First-principles data

Within r2SCAN+rVV10, a surface O atom (bonded to H and Si, and to Al of the adsorbate; donating an H bond to O; 0.1 Å below the adsorbate-free surface's top heavy atom) beside the adsorbed product of the step O-H* + AlMe2Cl → O-AlMeCl* + CH4 on α-cristobalite SiO2(101) with 4.9 single silanols per nm² (coverage 0.61 per nm²) (remark: the product may have lower forms) is found to have an O–H bond length of 0.98 Å, an O–Si bond length of 1.69 Å, a d(O–Al_ads) of 1.95 Å and a r(H···O) as hydrogen-bond donor of 2.15 Å.